Simulation summary

Calculations on Ga₃RuSc₃Ge₂ (P-62m, No. 189) with r2SCAN yield a Re ε_r at 633 nm wavelength of 12 and an ε_2 at 633 nm of 20.

With r2SCAN+rVV10 shifted to the HSE06 gap, we obtain for RuPb₂Cl₈ (C2/m, No. 12) a long-wavelength limit of the optical refractive index n_∞ of 2.19, a high-frequency relative permittivity of 4.78, an index of refraction n for 589 nm light of 2.19, a birefringence Δn at long wavelengths of 0.179, a birefringence value (Δn) at λ = 589 nm of 0.464 and an absorption threshold for vertical transitions at α = 1 μm⁻¹ of 1.90 eV.

With r2SCAN, we obtain for Ti4C3N (Pm-3m) an average Bader volume per Ti atom of 7.7 Å³, an average Bader volume per C atom of 12.4 Å³ and an average Bader volume per N atom of 11.5 Å³.

With r2SCAN, we obtain for FeZr₂As (P2₁/m, No. 11) a net magnetization of 0.00 μ_B/atom.